bilayer of GaSe-type GaInS2 (S-Ga-In-S from the bottom) on SnS2 in AbC AccA stacking, sites lettered from the bottom, anions in capitals, strained to a common lattice by HSE06 on r2SCAN+rVV10 geometries (remark: not checked against measurements) -> valence band edge vs. the vacuum level above the top surface (at 0.28 of the way along Γ→K) -7.122 eV, VBM weight on layer 1 from the bottom 7 %, VBM weight on layer 2 from the bottom 93 %, M-point conduction-band minimum (CBM) measured from the upper-surface vacuum level -5.417 eV, contribution of layer 1 from the bottom to the conduction band minimum 98 %, contribution of layer 2 from the bottom to the conduction band minimum 2 %